Calculated properties

NaFe2Sb2 (I4/mmm), (100) surface, 6.9 Å film; PBEsol; avg. NN distance rNN: 2.606 Å; height difference between the highest and lowest nuclei in the film: 5.778 Å; minimum distance between any two atoms: 2.346 Å
FeCoPt2(110) slab (Pmmm, No. 47), 4.3 Å slab; PBEsol; avg. NN distance rNN: 2.522 Å; height difference between the highest and lowest nuclei in the film: 2.177 Å; minimum distance between any two atoms: 2.472 Å
B3N2As(100) slab (I-4m2, No. 119), 8.5 Å slab; r2SCAN; avg. NN distance rNN: 1.626 Å; height difference between the highest and lowest nuclei in the film: 7.900 Å; minimum distance between any two atoms: 1.493 Å
cesium dibromoiodate(I) (R-3m, No. 166), (11-20)-oriented surface, 16.1 Å slab; HSE06; avg. NN distance rNN: 2.978 Å; height difference between the highest and lowest nuclei in the film: 13.69 Å; minimum distance between any two atoms: 2.696 Å
Cs3AgF4(100) slab (Immm, No. 71), 10.1 Å slab; HSE06; avg. NN distance rNN: 2.539 Å; height difference between the highest and lowest nuclei in the film: 8.761 Å; minimum distance between any two atoms: 2.328 Å
Au7Ag6(10-11) slab (R-3m, No. 166), 9.3 Å slab; r2SCAN; avg. NN distance rNN: 2.773 Å; height difference between the highest and lowest nuclei in the film: 8.435 Å; minimum distance between any two atoms: 2.694 Å
ZrSnS4(110) slab (Imma, No. 74), 5.1 Å slab; r2SCAN; avg. NN distance rNN: 2.394 Å; height difference between the highest and lowest nuclei in the film: 3.563 Å; minimum distance between any two atoms: 2.357 Å
TaWMo4(100) slab (Cmmm, No. 65), 6.7 Å slab; r2SCAN; avg. NN distance rNN: 2.690 Å; height difference between the highest and lowest nuclei in the film: 4.469 Å; minimum distance between any two atoms: 2.649 Å
MgSc2Pt2(100) slab (P4/mbm, No. 127), 11.2 Å slab; r2SCAN; avg. NN distance rNN: 2.710 Å; height difference between the highest and lowest nuclei in the film: 9.745 Å; minimum distance between any two atoms: 2.659 Å
lithium cadmium borate(110) slab (P-1, No. 2), 8.8 Å slab; HSE06; avg. NN distance rNN: 1.579 Å; height difference between the highest and lowest nuclei in the film: 7.396 Å; minimum distance between any two atoms: 1.358 Å
Pd5AgZn4(110) slab (P4/mmm, No. 123), 8.2 Å slab; r2SCAN; avg. NN distance rNN: 2.595 Å; height difference between the highest and lowest nuclei in the film: 6.293 Å; minimum distance between any two atoms: 2.509 Å
SrRuGa, film with its surfaces parallel to the (101) planes, thickness t ≈ 8 Å (ordered-cell indices), Ge substitution at the outermost Ga sites; PBEsol; avg. NN distance rNN: 2.573 Å; thickness d from the bottommost to the topmost atom: 6.456 Å; first-neighbor distance from a substitutional site to the film's host atoms: 2.410 Å
BaRu2As2, (101) film, about 8 Å thick (on the ordered crystal's own axes), with Sb for the outermost As; PBEsol; avg. NN distance rNN: 2.610 Å; thickness d from the bottommost to the topmost atom: 7.227 Å; first-neighbor distance from a substitutional site to the film's host atoms: 2.539 Å
CsBi2F7, film with its surfaces parallel to the (100) planes, thickness t ≈ 7 Å (ordered-cell indices), Cl substitution at the outermost F sites; PBEsol; avg. NN distance rNN: 2.429 Å; thickness d from the bottommost to the topmost atom: 7.650 Å; first-neighbor distance from a substitutional site to the film's host atoms: 2.552 Å
MgCd4S2Te3 (R3m), (11-20) surface, 4.4 Å film; r2SCAN; avg. NN distance rNN: 2.567 Å; height difference between the highest and lowest nuclei in the film: 3.111 Å; minimum distance between any two atoms: 2.381 Å
Sr2BiI(11-20) slab (R-3m, No. 166), 4.9 Å slab; HSE06; avg. NN distance rNN: 3.244 Å; height difference between the highest and lowest nuclei in the film: 2.868 Å; minimum distance between any two atoms: 3.232 Å
NaAgF2(100) slab (R-3m, No. 166), 13.6 Å slab; PBEsol; avg. NN distance rNN: 2.082 Å; height difference between the highest and lowest nuclei in the film: 11.77 Å; minimum distance between any two atoms: 2.030 Å
HfAu5(100) slab (C2/m, No. 12), 17.6 Å slab; r2SCAN; avg. NN distance rNN: 2.844 Å; height difference between the highest and lowest nuclei in the film: 16.19 Å; minimum distance between any two atoms: 2.797 Å
RuRhCoAl(11-20) slab (P3m1, No. 156), 8.2 Å slab; r2SCAN; avg. NN distance rNN: 2.460 Å; height difference between the highest and lowest nuclei in the film: 7.119 Å; minimum distance between any two atoms: 2.364 Å
Ba4LaO5 (I4), (100) surface, 8.5 Å film; r2SCAN; avg. NN distance rNN: 2.425 Å; height difference between the highest and lowest nuclei in the film: 8.326 Å; minimum distance between any two atoms: 2.248 Å
Pd5SnSe2 (I4/mmm), sheet, 2 layers; r2SCAN+D3(BJ); avg. NN distance rNN: 2.574 Å; thickness d from the bottommost to the topmost atom: 16.04 Å; average layer spacing d_avg: 9.051 Å
V4WRu, film with its surfaces parallel to the (110) planes, ~8 Å thick, outermost Ru replaced by Fe; PBEsol; avg. NN distance rNN: 2.468 Å; thickness d from the bottommost to the topmost atom: 6.339 Å; first-neighbor distance from a substitutional site to the film's host atoms: 2.312 Å
Co3PtCu3(11-20) slab (R3m, No. 160), 3.8 Å slab; r2SCAN; avg. NN distance rNN: 2.387 Å; height difference between the highest and lowest nuclei in the film: 2.843 Å; minimum distance between any two atoms: 2.106 Å
Fr4OCl2(100) slab (I4/mmm, No. 139), 14.5 Å slab; HSE06; avg. NN distance rNN: 3.082 Å; height difference between the highest and lowest nuclei in the film: 12.36 Å; minimum distance between any two atoms: 2.717 Å
CsRh2As2(101) slab (I4/mmm, No. 139), 7.7 Å slab; r2SCAN; avg. NN distance rNN: 2.646 Å; height difference between the highest and lowest nuclei in the film: 6.666 Å; minimum distance between any two atoms: 2.331 Å
Ag4ZnIn2(100) slab (C2/m, No. 12), 11.6 Å slab; r2SCAN; avg. NN distance rNN: 2.745 Å; height difference between the highest and lowest nuclei in the film: 10.14 Å; minimum distance between any two atoms: 2.618 Å
TaPt, film with its surfaces parallel to the (110) planes, film thickness ca. 9 Å, Miller–Bravais indices {11-22} in the hexagonal parent, Pd substitution at the outermost Pt positions; PBEsol; avg. NN distance rNN: 2.671 Å; thickness d from the bottommost to the topmost atom: 8.059 Å; first-neighbor distance from a substitutional site to the film's host atoms: 2.665 Å
Pt2Ni2Cu5Al(100) slab (C2, No. 5), 8.4 Å slab; r2SCAN; avg. NN distance rNN: 2.505 Å; height difference between the highest and lowest nuclei in the film: 6.383 Å; minimum distance between any two atoms: 2.439 Å
Al2Ge2O7 (C2/c), (001) surface, 13.7 Å film; r2SCAN; avg. NN distance rNN: 1.742 Å; height difference between the highest and lowest nuclei in the film: 12.08 Å; minimum distance between any two atoms: 1.699 Å
AuIn(10-10) slab (P63/mmc, No. 194), 14.9 Å slab; r2SCAN; avg. NN distance rNN: 2.796 Å; height difference between the highest and lowest nuclei in the film: 13.04 Å; minimum distance between any two atoms: 2.767 Å
Ta2RuNiSi2(11-20) slab (R3m, No. 160), 8.1 Å slab; r2SCAN; avg. NN distance rNN: 2.397 Å; height difference between the highest and lowest nuclei in the film: 6.173 Å; minimum distance between any two atoms: 2.282 Å
HfIrIn(10-10) slab (P-62m, No. 189), 8.8 Å slab; r2SCAN; avg. NN distance rNN: 2.628 Å; height difference between the highest and lowest nuclei in the film: 7.873 Å; minimum distance between any two atoms: 2.529 Å